Computed values

We ran DFT (r2SCAN) on PtTiSi (F222) (remark: doubtful: it includes the strain energy of another functional's geometry) and found that its formation enthalpy is -0.58 eV/atom.